Calculated properties

formula	space group	case	functional	electron deformation potential [eV]
tetragonal Mg2SeS	P-4m2	-	strained cells' levels (r2SCAN, without spin-orbit coupling)	1.7
hexagonal Y2CSe	P63/mmc	temperature: 600, bands: hse06, carriers: electrons, doping: 19	strained cells' levels (r2SCAN, without spin-orbit coupling)	4.4
orthorhombic SrBiO2Cl	Cmcm	-	strained cells' levels (r2SCAN, without spin-orbit coupling)	2.5
orthorhombic Ca2BiF	Cmcm	temperature: 900, bands: hse06, carriers: electrons, doping: 19	strained cells' levels (r2SCAN, without spin-orbit coupling)	2.3
tetragonal Ag2ZnSiS4	I-4	-	strained cells' levels (r2SCAN, without spin-orbit coupling)	6.1
wurtzite-derived Mg2PN3	-	-	strained cells' levels (r2SCAN, without spin-orbit coupling)	6.0
monoclinic BaCuCl3	P21/c	-	strained cells' levels (r2SCAN, without spin-orbit coupling)	0.8
MgHg3S4	I-42m	temperature: 900, bands: hse06, carriers: electrons, doping: 19	strained cells' levels (r2SCAN, without spin-orbit coupling)	3.9